formula, space group, case, method, mean density of states in a window of roughly ±0.4 eV centred on E_F [states/eV per atom]
CaMgLa2, P4/mmm, "Zr_Ca, substituted fraction x = 1/8", HSE06, 0.929
Sr2Mg5In3, P-4m2, "neutral In_Mg (site 4 of 4), supercell of 30 atoms", HSE06, 0.411
BaAg6In6, C2/m, "neutral V_In (site 2 of 3), supercell of 26 atoms", PBEsol, 0.388
Nb14WMn, P4/mmm, "neutral Nb vacancy (site 2 of 5), 32-atom cell", PBEsol, 1.152